DFT results

When MgTa2Sn in P4/mmm (in the MgZr2Sn lattice) is calculated with LDA, the DOS near EF (about ±0.2 eV) is 0.542 states/eV per atom and the average Fermi velocity is 4.086 10⁵ m/s.
We ran GGA-PBEsol on ScRhPt2 in P4/mmm and found that its DOS near EF (about ±0.2 eV) is 0.800 states/eV per atom, its average Fermi velocity is 4.323 10⁵ m/s, its Voigt–Reuss–Hill shear modulus is 117.5 GPa, its isotropic Young's modulus in the Voigt–Reuss–Hill (VRH) scheme is 300.1 GPa, its elastic stiffness c11 is 337.7 GPa and its elastic stiffness c12 is 168.6 GPa.
When Ti3Pd2 in I4/mmm is calculated with r²SCAN, the DOS near EF (about ±0.2 eV) is 1.076 states/eV per atom, the isotropically averaged Drude plasma energy is 3.696 eV, the free-carrier plasma energy in the ab plane is 4.093 eV, the c-axis unscreened plasma energy is 2.735 eV, the ⟨ρλ⟩ (orientational average) is 11.49 10⁻¹⁶ Ω m² and the ρ0λ within the basal plane is 9.537 10⁻¹⁶ Ω m².
When ordered Sn0.375Si0.125Ge0.5 in Amm2 ((100) biaxial strain, ε = +1%) is calculated with SCAN, the DOS near EF (about ±0.2 eV) is 0.068 states/eV per atom, the E_strain is 1.913 meV/atom and the average in-plane normal stress (+ tensile, − compressive) is 1.159 GPa.
We ran rev-vdW-DF2 on Al5N2As3 in R3m and found that its DOS near EF (about ±0.2 eV) is 0.091 states/eV per atom.
We ran SCAN on MgRuCoSi in F-43m (on the lattice of MgRuRhSi) and found that its DOS near EF (about ±0.2 eV) is 0.353 states/eV per atom, its average Fermi velocity is 6.465 10⁵ m/s and its maximum local spin moment is 0.255 μ_B.
When LaPt2ZnSi2 in P-3m1 is calculated with AM05, the DOS near EF (about ±0.2 eV) is 0.458 states/eV per atom.
When PdIn in Pm-3m (+0.8% uniaxial strain along [110]) is calculated with r²SCAN, the DOS near EF (about ±0.2 eV) is 0.311 states/eV per atom, the average Fermi velocity is 11.14 10⁵ m/s, the E_strain is 0.198 meV/atom and the tension-positive uniaxial stress is 0.731 GPa.
When TiPtCuAl in F-43m is calculated with GGA-PBEsol, the DOS near EF (about ±0.2 eV) is 0.395 states/eV per atom, the average Fermi velocity is 2.594 10⁵ m/s, the Voigt–Reuss–Hill shear modulus is 45.09 GPa, the isotropic Young's modulus in the Voigt–Reuss–Hill (VRH) scheme is 124.8 GPa, the elastic stiffness c11 is 195.6 GPa and the elastic stiffness c12 is 171.4 GPa.
When TiMo2Sb in Ama2 is calculated with revTPSS, the DOS near EF (about ±0.2 eV) is 0.545 states/eV per atom.
When Zr2PdSb3 in P-4m2 is calculated with r²SCAN, the DOS near EF (about ±0.2 eV) is 0.460 states/eV per atom, the isotropically averaged Drude plasma energy is 3.853 eV, the free-carrier plasma energy in the ab plane is 4.600 eV, the c-axis unscreened plasma energy is 1.486 eV, the ⟨ρλ⟩ (orientational average) is 20.01 10⁻¹⁶ Ω m² and the ρ0λ within the basal plane is 14.60 10⁻¹⁶ Ω m².
We ran optB86b-vdW on In3AlSb2As2 in R3m (-1.2% biaxial strain in the (0001) plane) and found that its DOS near EF (about ±0.2 eV) is 0.040 states/eV per atom.
When Co3Sn2Ge2 in Immm is calculated with HLE17, the DOS near EF (about ±0.2 eV) is 0.461 states/eV per atom, the electron spin polarization in an energy window around EF is 10.95 % and the maximum local spin moment is 1.045 μ_B.
We ran r²SCAN on LaNi5Al2 in I4/mmm and found that its DOS near EF (about ±0.2 eV) is 0.413 states/eV per atom.
We ran r²SCAN on Nb5Hf in C2/m and found that its DOS near EF (about ±0.2 eV) is 1.442 states/eV per atom.
We ran r²SCAN on Ti2TaZn in P4/mmm and found that its DOS near EF (about ±0.2 eV) is 1.261 states/eV per atom, its average Fermi velocity is 2.877 10⁵ m/s, its isotropically averaged Drude plasma energy is 4.584 eV, its free-carrier plasma energy in the ab plane is 5.281 eV, its c-axis unscreened plasma energy is 2.698 eV and its ⟨ρλ⟩ (orientational average) is 8.211 10⁻¹⁶ Ω m².
We ran rSCAN on TiAuAg2 in I4/mmm (remark: doubtful: it relaxed to a cell whose proportions differ from the given one's by over 8%) and found that its DOS near EF (about ±0.2 eV) is 0.750 states/eV per atom, its average Fermi velocity is 3.251 10⁵ m/s, its electron spin polarization in an energy window around EF is 53.73 % and its maximum local spin moment is 1.021 μ_B.
When MnGa in P213 (under 10 GPa) is calculated with HSE, the DOS near EF (about ±0.2 eV) is 0.516 states/eV per atom, the electron spin polarization in an energy window around EF is -60.68 % and the maximum local spin moment is 3.721 μ_B.
We ran GGA-PBEsol on ordered Zr1.5Ti0.5N in Amm2 and found that its DOS near EF (about ±0.2 eV) is 0.523 states/eV per atom, its Voigt–Reuss–Hill shear modulus is 103.4 GPa, its isotropic Young's modulus in the Voigt–Reuss–Hill (VRH) scheme is 263.1 GPa, its isotropically averaged Drude plasma energy is 3.716 eV, its ⟨ρλ⟩ (orientational average) is 14.49 10⁻¹⁶ Ω m² and its Poisson's ratio (Hill) is 0.272.
We ran LDA on AuAsSe in Cm and found that its DOS near EF (about ±0.2 eV) is 0.346 states/eV per atom.
When LaScPt2Zn in I-4m2 ((001) biaxial strain, ε = -1.5%) is calculated with HSE, the DOS near EF (about ±0.2 eV) is 0.494 states/eV per atom, the E_strain is 3.716 meV/atom and the average in-plane normal stress (+ tensile, − compressive) is -2.131 GPa.
We ran HISS on W2Ti2Si3Ge in Pm and found that its DOS near EF (about ±0.2 eV) is 0.391 states/eV per atom.
We ran GGA-PBEsol on Hf2WPd in P4/mmm (uniaxially strained by +4.5% along [110]) and found that its DOS near EF (about ±0.2 eV) is 0.729 states/eV per atom, its average Fermi velocity is 3.929 10⁵ m/s, its E_strain is 21.64 meV/atom and its tension-positive uniaxial stress is 8.150 GPa.
We ran HSE on Ta3Ir in Pm-3n and found that its DOS near EF (about ±0.2 eV) is 0.185 states/eV per atom.
We ran r²SCAN on Sc2AsO2 in I4/mmm and found that its DOS near EF (about ±0.2 eV) is 0.127 states/eV per atom, its Voigt–Reuss–Hill shear modulus is 28.13 GPa, its isotropic Young's modulus in the Voigt–Reuss–Hill (VRH) scheme is 76.95 GPa, its elastic stiffness c11 is 185.8 GPa, its elastic stiffness c12 is 99.70 GPa and its elastic stiffness c13 is 35.80 GPa.
We ran BEEF-vdW on TiNbMo3Al in Amm2 and found that its DOS near EF (about ±0.2 eV) is 1.015 states/eV per atom.
When MgHfPtZn in F-43m is calculated with optB86b-vdW, the DOS near EF (about ±0.2 eV) is 0.464 states/eV per atom, the average Fermi velocity is 4.367 10⁵ m/s, the Voigt–Reuss–Hill shear modulus is 47.78 GPa, the isotropic Young's modulus in the Voigt–Reuss–Hill (VRH) scheme is 127.8 GPa, the elastic stiffness c11 is 162.4 GPa and the elastic stiffness c12 is 115.1 GPa.
We ran r2SCAN+rVV10 on In2CO in R-3m and found that its DOS near EF (about ±0.2 eV) is 0.100 states/eV per atom.
We ran GGA-PBEsol on W4GaGeC2 in P-6m2 and found that its DOS near EF (about ±0.2 eV) is 0.463 states/eV per atom, its Voigt–Reuss–Hill shear modulus is 100.7 GPa, its isotropic Young's modulus in the Voigt–Reuss–Hill (VRH) scheme is 265.0 GPa, its elastic stiffness c11 is 346.1 GPa, its elastic stiffness c12 is 152.0 GPa and its elastic stiffness c13 is 204.5 GPa.
When Na2NiZnO4 in P2/m (uniaxially strained by +2.4% along [100]) is calculated with vdW-DF-C09, the DOS near EF (about ±0.2 eV) is 0.300 states/eV per atom.
We ran rev-vdW-DF2 on Zr3TaC2N2 in R-3m and found that its DOS near EF (about ±0.2 eV) is 0.302 states/eV per atom.
We ran r²SCAN on CaAg4P2 in Cmmm ((001) biaxial strain, ε = -0.8%) and found that its DOS near EF (about ±0.2 eV) is 0.236 states/eV per atom, its E_strain is 0.935 meV/atom and its average in-plane normal stress (+ tensile, − compressive) is -1.075 GPa.